DFT results

Task: estimate the TASK result for near-interfacial V_O defect with one N atom added, a-SiO2 on a-InGaZnO4 (3.3 Å into the amorphous InGaZnO4 from interface 1) (remark: one site in one model; the passivant doesn't stay bonded at the defect; includes a wider rearrangement of the stack; an unsure charge correction; the same calculation in HSE06 missed its lab check).
Answer: transition level above valence band of amorphous InGaZnO4 (+5/-1) 1.41 eV